Simulation summary

According to scalar-relativistic PBE0, a neutral Rb atom interacting with a neutral Hf atom in vacuum (lowest electronic state found, relative to the separated-atom limit) (remark: not checked against measurements) has an interaction energy at a separation of 0.8 Å of 553.7 eV, an interaction energy at a separation of 0.9 Å of 345.8 eV and an interaction energy at a separation of 1 Å of 221.7 eV.